First-principles data

According to PBEsol, PdPt5Ge3 (Amm2) has a bulk modulus of 207 GPa.

According to PET-OMAD-S (machine-learned potential), monoclinic Ca$_2$MoO$_5$ (C2) has a bulk modulus of 79 GPa.

At the PBEsol level, cubic Cr$_4$AgZnS$_8$ (F$\bar{4}$3m) shows a bulk modulus of 98 GPa.

At the r2SCAN level, monoclinic CoCu$_5$ (Pm) shows a bulk modulus of 164 GPa.

According to PBEsol, Tl2LiMnH6 (P-3m1) has a bulk modulus of 21 GPa.

According to PET-MAD-S 1.6 (machine-learned potential), monoclinic ordered SrCuSi$_{0.75}$Ge$_{1.25}$ (Cm) has a bulk modulus of 68 GPa.

At the MACE-MPA-0 (machine-learned potential) level, hexagonal Nb$_2$PdAl$_3$ (P6$_3$/mmc) shows a bulk modulus of 160 GPa.

At the PET-OMat-S (machine-learned potential) level, monoclinic Co$_5$Pd$_2$ (C2/m) shows a bulk modulus of 160 GPa.

According to PBEsol, orthorhombic Ag$_5$Al$_7$ (Cmmm) has a bulk modulus of 101 GPa.

At the SevenNet-l3i5 (machine-learned potential) level, hexagonal NbMoC$_2$ (P$\bar{6}$2m) shows a bulk modulus of 273 GPa.

At the PBEsol level, tetragonal V$_3$Mo$_2$Pd (P4/mmm) shows a bulk modulus of 226 GPa.

At the r2SCAN level, Na2MnH6 (Fm-3m) shows a bulk modulus of 23 GPa.

According to HSEsol, manganese(II) dicyanamide (MnC4N6) (P4_2/mnm, no. 136) (remark: not the ground state) has a bulk modulus of 32 GPa.

At the MACE-MPA-0 (machine-learned potential) level, tetragonal ordered FeSi$_{0.5}$Ge$_{0.5}$ (P4/mmm) shows a bulk modulus of 275 GPa.

At the PBEsol level, SrAuZn3 (I4mm) shows a bulk modulus of 66 GPa.

At the rigid-ion Morse (force field) level, monoclinic Ba$_4$SrCaO$_6$ (C2/m) shows a bulk modulus of 65 GPa.